First-principles data

Compound	Symmetry	System	Theory	Result
W11Mo5	Pm	neutral W vacancy (site 3 of 8), 32-atom cell	r2SCAN	mean density of states in a window of roughly ±0.4 eV centred on E_F 0.474 states/eV per atom
Zn4Sn3SiP8	C2	-	PET-OMAD-S (machine-learned potential)	E_f -0.2 eV per atom